Calculated properties

| compound | symmetry | system | functional | D(E) averaged from about 0.2 eV below to about 0.2 eV above EF [states/eV per atom] |
|---|---|---|---|---|
| (10-11)-oriented rhombohedral GST124 surface | R-3m | 7.3 Å thick film | PW91 | 0.507 |